Calculations on β-quartz silica (+2% isotropic strain within the (11-20) plane) with r²SCAN+D4 yield an electron effective mass of 0.52 electron masses. When SiO2 (amorphous) is measured, the electron mass is 0.5 m_e (film, tunnelling effective mass, thermally grown thin oxide, Fowler-Nordheim tunnelling). With PBE, we obtain for SnSi7 (P-43m, #215) (+1% equibiaxial strain in (001), other strain components zero) (remark: doubtful: the gap is so narrow that the bands may be inverted) an electron effective mass of 0.23 electron masses. Calculations on SnGe3Si2N8 (Pm, #6) with TPSS yield an electron effective mass of 0.30 electron masses. With r2SCAN, we obtain for La3AgGeS7 (P63, #173) (+1% isotropic strain within the (0001) plane) an electron effective mass of 1.07 electron masses. With GFN1-xTB (tight binding), we obtain for WSSe (P-6m2) an electron effective mass of 0.58 electron masses. With PBEsol, we obtain for Sr2ZnWO6 (P21/c) (remark: doubtful) an electron effective mass of 1.86 electron masses. With PBE+D3(BJ), we obtain for GeSi3O8 (C2/m, #12) an electron effective mass of 0.45 electron masses. Calculations on WMo2S6 (P3m1) (-1% uniaxial strain along [11-20]) with PBE+D3(BJ) (remark: doubtful) yield an electron effective mass of 0.59 electron masses. With PBE, we obtain for Ge2Sn3SiN8 (Pm, #6) (+0.75% isotropic strain within the (100) plane) an electron effective mass of 0.17 electron masses. Calculations on Al3SbAs2 (P3m1) with PBEsol (remark: doubtful) yield an electron effective mass of 0.10 electron masses. With GLLB-SC, we obtain for W2S3Se (P3m1) an electron effective mass of 0.51 electron masses. Calculations on Ba2ZrTiO6 (P4/mmm, #123) (+2.4% isotropic strain within the (001) plane) with PBEsol yield an electron effective mass of 0.60 electron masses.